{"formula": "Al2O3 on GaN(0001)", "case": "Ga atom (bonded to 1 O at 1.89 Å and 3 N at 1.94 to 1.96 Å; 2.6 Å from the defect's centre; 0.9 Å into the GaN from the interface at the Ga face (0001) of GaN) at interstitial H (charge -1; 2.7 Å into the GaN from the interface at the Ga face (0001) of GaN) in a stack", "xc": "r2SCAN ΔSCF on HSE06 geometries", "remark": "atoms' shifts narrowly missed their lab check; one small model of the interface; the glass has partly ordered", "core-level Ga 2p binding-energy shift (relative to the same atom without the defect) [eV]": -0.38}
{"formula": "the aqueous cleavage of the Si-O bond of Si(OSiH3)F2-OSiH3 (a cluster model of SiO2) by water", "case": "2 further explicit waters, in pure water, associative path", "xc": "r2SCAN-D4/SMD//B3LYP-D4", "remark": "this method missed its lab check", "Gibbs energy of the reactant complex relative to the separated reactants (25 °C) [kJ/mol]": 25.4, "Gibbs energy of the first transition state relative to the separated reactants (Si-O forms, 25 °C) [kJ/mol]": 38.2, "Gibbs energy of the first intermediate relative to the separated reactants (adduct, 25 °C) [kJ/mol]": 19.2, "Gibbs energy of the second transition state relative to the separated reactants (H transfer, 25 °C) [kJ/mol]": 48.8, "Gibbs energy of the second intermediate relative to the separated reactants (adduct, 25 °C) [kJ/mol]": 26.5, "Gibbs energy of the third intermediate relative to the separated reactants (adduct, 25 °C) [kJ/mol]": 38.8}
{"formula": "oxygen vacancy with incorporated fluorine near the interface between amorphous ZrO₂ and the amorphous Al₂O₃ beneath it", "case": "z = 0.6 Å into amorphous ZrO₂, with z = 0 at interface 1", "xc": "HISS", "remark": "one site in one model; a lower structure may be missing; not checked against measurements", "binding energy (positive if bound) relative to a free F atom (Fermi level at the VBM of amorphous ZrO2) [eV]": 1.85, "binding energy (positive if bound) relative to a free F atom (Fermi level at mid-gap of amorphous ZrO2) [eV]": 4.78}
{"formula": "monoclinic HfO₂", "sg": "P2₁/c", "case": "v_{O}-Al_{Hf} pair, on O bonded to 3 Hf at 2.08 Å on average, magnetization 1 μB per cell at charge +2 and 0 μB per cell at charge +1, not the lowest-energy form at charge +1", "xc": "HSE06", "transition level above valence band (+2/+1) [eV]": 0.59, "transition level below conduction band (+2/+1) [eV]": 5.13}
{"formula": "short-circuited Pt(111)/wurtzite AlN(0001)/Pt(111) capacitor", "case": "8 cation planes thick, fcc Pt strained to fit the film, abrupt single-domain model, with 1 N added for each outermost cation at its top interface", "xc": "RPBE on r2SCAN+rVV10 geometries", "remark": "not checked against measurements; an electrode reconstructed", "difference between the polarities in the two interfaces' mean electron barrier (polarized up minus down) [eV]": -0.88, "energy difference between the polarities (polarized up minus down) [J/m²]": 0.45}
{"formula": "KTaO₃", "sg": "Pm3̄m", "case": "cubic perovskite, [111] uniaxial-stress tensile loading, transverse and shear stresses relaxed", "xc": "r²SCAN", "remark": "run without spin, though a magnetic state lies lower at the highest stress; past the first instability in r2SCAN", "stiffness of the softest long-wavelength acoustic wave (at 1% tensile strain) [GPa]": 106.5, "stiffness of the softest long-wavelength acoustic wave (at 2.5% tensile strain) [GPa]": 105.4, "stiffness of the softest long-wavelength acoustic wave (at 5% tensile strain) [GPa]": 103.9, "stiffness of the softest long-wavelength acoustic wave (at 10% tensile strain) [GPa]": 101.9, "stiffness of the softest long-wavelength acoustic wave (at 17.5% tensile strain) [GPa]": 94.7, "stiffness of the softest long-wavelength acoustic wave (at 27.5% tensile strain) [GPa]": 51.0}
{"formula": "amorphous ternary oxide containing indium and gallium in a mole ratio of 2 to 1", "case": "O atom (bonded to 2 In and 1 Ga; 2.74 Å from the defect) at an O vacancy with one H 4.4 Å away (charge +1; as H on metal; the missing O was bonded to 1 In and 2 Ga; the metals nearest to the vacant site are Ga at 2.1 Å, Ga at 2.5 Å, In at 2.7 Å, In at 3.1 Å and Ga at 3.2 Å)", "xc": "LAK on r2SCAN geometries", "remark": "such values missed their lab check; a learned potential made the glass", "quadrupole coupling C_Q of ¹⁷O [MHz]": 5.31}
{"formula": "ordered Hf₀.₅Zr₀.₅O₂", "sg": "Pc", "case": "Cr_{Hf} defect, polar orthorhombic phase, Hf and Zr in alternate (001) planes, charge +1, spin 1/2, about C1 symmetry, nucleus: Hf with 7 O at 2.09 to 2.26 Å, 3.55 Å from the atom with the most spin", "xc": "PBEsol on HSE06 geometries", "remark": "hardly checked against measurements for such a metal; may be spin-contaminated; the isotropic part lacks core polarization", "isotropic ¹⁷⁷Hf hyperfine coupling a [MHz]": 3.60, "axial ¹⁷⁷Hf hyperfine coupling b (A∥ = a + 2b) [MHz]": 0.62}
{"formula": "amorphous In-Ga oxide (In:Ga = 1:1)", "case": "In atom (neighbours O at 2.06, 2.08, 2.08, 2.17 and 2.18 Å; nearest metal In at 3.27 Å; 2.61 Å from the defect) at interstitial H (charge +1; as a hydroxyl; nearest metals In at 2.5 Å, In at 2.6 Å, In at 2.7 Å, Ga at 2.8 Å and Ga at 2.8 Å)", "xc": "HSE06 ΔSCF on r2SCAN geometries", "remark": "not checked against measurements; a learned potential made the glass; includes a lasting rearrangement of the glass; without the cell's charged background, about 0.2 eV higher per unit of positive charge", "core-level In 3d binding-energy shift (relative to its element's mean in the defect-free film) [eV]": 0.37}
{"formula": "P vacancy (V_P) near the heterojunction of pseudomorphic In₀.₅Ga₀.₅P with GaAs(001)", "case": "0.7 Å into In₀.₅Ga₀.₅P from interface no. 1, site having 3 Ga and 1 In atoms as bonding partners", "xc": "TASK", "remark": "one site in one model; not converged with the cell's size; the same calculation in HSE06 missed its lab check", "transition level above valence band of GaAs (0/-1) [eV]": 0.67}
{"formula": "V₂AlC", "sg": "P6₃/mmc", "case": "Cl bound to the V vacancy, 3-fold V-coordinated Cl, one Al transferred from the Al to the V sublattice, relative to the defect-free host, chemical potentials from gaseous Cl₂ and pure V", "xc": "r²SCAN", "remark": "not checked against measurements", "solution energy (without zero-point energy) [eV]": 3.46, "solution energy (with zero-point energy) [eV]": 3.49}
{"formula": "adsorbed CH₃CH(CH₃)NC(CH₂)NCH(CH₂)CH₂ on Ni–Si-terminated NiSi(010) (lattice constants ordered b < a < c)", "xc": "optB88-vdW//rev-vdW-DF2", "remark": "the same calculation in rev-vdW-DF2 missed its lab check", "formation energy (against CH4(g), NH3(g) and H2(g)) [eV]": 5.38}
{"formula": "hydroxylated anatase TiO2(001), with 4.7 terminal OH per nm²", "case": "N atom (bonded to H and 2 C, and to Ti of the surface) of intact adsorbed HNMe2, coverage 0.78 per nm²", "xc": "HSE06 ΔSCF on r2SCAN+rVV10 geometries", "remark": "not checked against measurements; the real surface's full reconstruction is left out; at best metastable, as a reacted form is lower", "core-level N 1s binding-energy shift (relative to N bonded to H and 2 C in gaseous HNMe2) [eV]": 0.71}
{"formula": "V_O in a-In-Mg-O (In:Mg = 5:1)", "case": "averaged over 5 O sites, each coordinated by 4 In", "xc": "HSE06", "remark": "a learned potential made the glass; probably too shallow; leaves out levels buried in the valence band; some of its traps are shallow in r2SCAN, and may ionise in a larger cell", "filled Kohn-Sham defect level relative to the conduction band minimum (charge 0) [eV]": -0.57}
{"formula": "surface reaction SiH₂Br₂(ads) → SiHBr₂(ads) + H(ads) on ScSi(010) with mixed Sc/Si termination (c < a < b)", "xc": "rev-vdW-DF2", "remark": "this method missed its lab check; it probably has a faster way to split; further bonds break past the saddle; the top lies below the separated reactants or products", "energy of the transition state relative to the gas-phase reactant [eV]": -2.58}
{"formula": "H_O (one H on an O site) in amorphous In-Sn-Zn oxide with In:Sn:Zn = 4:1:1", "case": "defect charge +1, H bridging two In at 1.79 and 1.92 Å, H to nearest O 2.61 Å", "xc": "r²SCAN", "remark": "a learned potential made the glass; this method's wavenumbers just missed their lab check", "highest harmonic wavenumber of H [cm-1]": 1734, "Bader charge of H [e]": -0.42}
{"formula": "pristine (100) facet of TiN", "case": "one impact of a neutral 5 eV Cl atom, incident along the normal, aimed at a point 0.1 Å from the highest Ti atom, on a line that passes 0.10 Å from Ti 0.2 Å below the top and 0.10 Å from N 2.2 Å below the top, slab at 0 K", "xc": "r2SCAN molecular dynamics", "remark": "the total energy wasn't well conserved; one trajectory, not a mean", "kinetic energy of the atoms that stay (at the run's end, after 379 fs) [eV]": 2.75, "gain in potential energy (at the run's end, after 379 fs) [eV]": -1.40, "energy carried off by the damping that stands for the surrounding solid (at the run's end, after 379 fs) [eV]": 3.62}
{"formula": "W(001)/o-Hf₀.₅Zr₀.₅O₂/W(001) heterostructure with excess O at an areal density of 6.0 nm⁻²", "case": "Hf atom (bonded to 6 O at 2.01 to 2.23 Å; 2.1 Å from the defect's centre; 3.1 Å into the orthorhombic Hf0.5Zr0.5O2 from the electrode's outer plane that the polarization points away from) at an O vacancy (1.4 Å outside the electrode's outer plane that the polarization points away from) in a stack", "xc": "LAK ΔSCF on r2SCAN geometries", "remark": "atoms' shifts narrowly missed their lab check; one small model of the interface; the stack has a lower, rebuilt form; atoms move off their sites; the defect has rebonded away from its first site; the oxide's binding energies are probably too high", "difference of the Hf 4f binding energy from that of gaseous HfF4 (the solid's counted from the Fermi level, and the gas's from the vacuum level) [eV]": -8.68}
{"formula": "SiH₂I₂ adsorbed at the bare (101̄0) facet of AlN", "case": "coverage 1.08 per nm², reacted: split into SiH2I (on Al and N) and I (on Al), 1 I-Si bond opened", "xc": "rev-vdW-DF2//r2SCAN+rVV10", "remark": "not checked against measurements; other products may be lower", "reactive adsorption energy from the gas (negative if exothermic) [eV]": -3.61}
{"formula": "Ti adatom on a free-standing 1H-MoS₂ monolayer with a single top-side S vacancy, biaxially stretched by 2%", "xc": "rev-vdW-DF2 on r2SCAN+rVV10 geometries", "remark": "not checked against measurements; assumes that the spin changes freely", "barrier to pass through the sheet from where it lands (from above) [eV]": 3.73, "barrier to pass through the sheet from where it lands (from below) [eV]": 1.58}
{"formula": "bond scission in AlI₃* forming AlI₂* + I* on Al-terminated θ-CuAl₂(001) after preadsorption of 8.2 Cl atoms nm⁻²", "case": "cell cross-section 1.46 nm^2", "xc": "optB88-vdW//rev-vdW-DF2", "remark": "the same calculation in rev-vdW-DF2 missed its lab check on clean surfaces' barriers; the surface itself rearranges; the layer rearranges into a higher form than its reference, and a lower one may exist; it binds differently on the clean surface; the clean surface's value is doubtful", "energy of the transition state less that on the clean surface, both relative to the gas [eV]": 1.85}
{"formula": "the gas-phase ligand exchange InH2F + BH3 → InH3 + BH2F", "xc": "PW6B95-D3(BJ)//ωB97X-D3(BJ)", "remark": "not checked against measurements", "reaction enthalpy at 298 K [kJ/mol]": -74.2}
{"formula": "aqueous reaction in which water, with the help of ethane-1,2-diamine, splits the Si–C bond of Si(OH)F₂–CH₃ (a cluster model of a low-dielectric-constant organosilicate)", "case": "microsolvated by 3 extra waters, 1 mol/L etchant, associative route", "xc": "ωB97M-V/SMD//B3LYP-D4", "remark": "this method missed its lab check", "electronic energy of the reactant complex relative to the separated reactants [kJ/mol]": -65.6, "electronic energy of the first transition state relative to the separated reactants (Si-O forms and 2 H transfers) [kJ/mol]": -21.4, "electronic energy of the intermediate relative to the separated reactants (adduct) [kJ/mol]": -75.7, "electronic energy of the second transition state relative to the separated reactants (Si-C breaks and H transfer) [kJ/mol]": 78.4, "electronic energy of the product complex relative to the separated reactants [kJ/mol]": -139.6}
{"formula": "gaseous RhH(MeCp)(PH2)", "xc": "ωB97X-D3(BJ)", "dipole moment [D]": 2.63}